First-principles data

* RuGa2Al6 (P31m), neutral gallium-on-aluminum antisite (13-fold site), 27-atom supercell, referenced to the pure elements: PET-OMAD-S (machine-learned potential) ΔE_f 0.06 eV
* Cu2Al2SeTe3 (Cm): N12 hole eff. mass (directional harmonic avg.) 0.508 m₀
* HfTi3Se8 (P-3m1): r2SCAN+D3(BJ) E_form -1.36 eV per atom
* Cs3Al2GaBi3H3 (R3): GGA-PBEsol atomic volume 29.2 Å³ per atom
* SrGe2IBr5 (Cm): r2SCAN+rVV10 calculated bandgap 2.67 eV
* HPbOI (C2/m), ultrathin sheet, 2 layers thick: BEEF-vdW ionization potential 5.94 eV
* AgCu6In (P-6m2), neutral interstitial hydrogen atom, 24-site supercell: r²SCAN DOS near E_F (about ±0.4 eV) 0.241 states/eV per atom
* HfTaN2 (P-3m1): r2SCAN+SOC atomic volume 11.3 Å³ per atom
* TiCo5 (Cmmm): MACE-MPA-0 (machine-learned potential) bulk modulus 171 GPa
* Ba2AgCu3As4 (P-4m2), neutral arsenic-on-copper antisite (5-fold site), 30-atom supercell, referenced to the pure elements: r²SCAN ΔE_f 0.90 eV
* Hf4MnRh3 (P4/mmm), rhodium-site platinum (next to 8 Hf and 6 Rh), 1 out of 12: GGA-PBEsol lattice constant a 3.200 Å, c 12.87 Å, doped-site bond distance d_avg, averaged over the 14 nearest neighbours 2.987 Å, per-atom volume change ΔV/V_0 0.410 %
* ilmenite-type CdSnO3, tin-site calcium, 1 out of 8: vdW-DF total magnetization of the cell 2 μ_B, max. atomic spin moment m_s 0.174 μ_B
* Sr2Ir (Fm-3m): HSE (remark: doubtful: it includes the strain energy of another functional's geometry) E_form -0.03 eV per atom
* LaAuAlGa5 (P4mm): PET-OMAD-S (machine-learned potential) E_form -0.34 eV per atom
* YSc5InN7 (Cm), neutral scandium monovacancy (site 4 of 5), 28-atom supercell, referenced to the pure elements: rMS-RPBEl (remark: doubtful: it includes the strain energy of another functional's geometry) ΔE_f 9.22 eV
* ordered Cd0.4Zn0.6S (Cm), cadmium-site mercury (site 2 of 2), 1 out of 6: HSE calculated largest spacing between adjacent energy levels near the Fermi level 2.473 eV, calculated energy of the lowest unoccupied state relative to the highest occupied state 2.473 eV